Simulation summary

Q: What does harmonic transition-state theory on r2SCAN+rVV10//rev-vdW-DF2 give for SiClOCH3_ads → SiOCH3_ads + Cl_ads on silicon-terminated NbSi2(10-12) (remark: the same calculation in rev-vdW-DF2 missed its lab check on barriers)?
A: The decadic logarithm of the forward rate coefficient in s⁻¹ at 200 °C is 8.0, the decadic logarithm of the forward rate coefficient in s⁻¹ at 300 °C is 8.9, the decadic logarithm of the forward rate coefficient in s⁻¹ at 400 °C is 9.6 and the 300 °C reverse rate constant per site at unit coverages, log10(k/s⁻¹) is 2.5.

Q: What does r2SCAN ΔSCF on HSE06 geometries give for an O atom (bonded to 1 Si at 1.64 Å and 2 Hf at 2.15 to 2.28 Å; 2.3 Å from the defect's centre; 1.2 Å into the amorphous HfO2 from the interface) at an O vacancy (charge +1; spin moment 1 μB; 2.7 Å into the amorphous HfO2 from the interface) in a stack of amorphous HfO2 on amorphous SiO2 (remark: atoms' shifts narrowly missed their lab check; one small model of the interface; the mean of any spin-split line; includes a wider rearrangement of the stack)?
A: The O 1s binding energy shift relative to the average inside the defect-free amorphous HfO2 is 1.64 eV.

Task: estimate the r²SCAN result for La incorporated on the Zn sublattice (La_Zn) in ZnO.
Answer: Q_Bader(La), q = +1 2.05 e

Task: estimate the harmonic transition-state theory on rev-vdW-DF2 result for the reaction Zn(C2H5)(hfac)* → Zn(hfac)* + C2H5* on Ru(0001) (hfac: hexafluoroacetylacetonate) (remark: this method missed its lab check on barriers; no saddle, as the path falls straight to the products).
Answer: decadic logarithm of the forward rate coefficient in s⁻¹ at 200 °C 9.8, decadic logarithm of the forward rate coefficient in s⁻¹ at 300 °C 10.1, decadic logarithm of the forward rate coefficient in s⁻¹ at 400 °C 10.3, 300 °C reverse rate constant per site at unit coverages, log10(k/s⁻¹) 7.3 and log10 of the reaction probability per incident gas molecule at 300 °C 0.0